{"compound": "GaScN₂", "space_group": "P3m1, trigonal", "method": "rSCAN", "calculated Eg^dir [eV]": 2.877}
{"compound": "Mg3Pb5S7Se", "space_group": "R3m", "system": "+0.8% biaxial strain in the (0001) plane", "method": "PBE0", "calculated Eg^dir [eV]": 1.750}
{"compound": "Sc2Te3", "space_group": "R-3m", "method": "LDA (VWN)", "remark": "doubtful: the gap is so narrow that the bands may be crossed or inverted", "calculated Eg^dir [eV]": 0.885}
{"compound": "GaScO₃", "space_group": "C2/m, monoclinic", "method": "PW91", "calculated Eg^dir [eV]": 3.360}
{"compound": "Rb3Bi", "space_group": "Fm-3m", "system": "at 2 GPa", "method": "r2SCAN", "calculated Eg^dir [eV]": 1.158}
{"compound": "TlSe-type KInS₂", "system": "using the TlInS₂ cell parameters", "method": "HSE06@PBE", "calculated Eg^dir [eV]": 3.208}
{"compound": "SnGeC14", "space_group": "P-4m2", "system": "-1% biaxial strain in the (001) plane", "method": "PBE", "calculated Eg^dir [eV]": 1.751}
{"compound": "BaPbZrHfO6", "space_group": "I-4", "method": "PBE", "calculated Eg^dir [eV]": 3.494}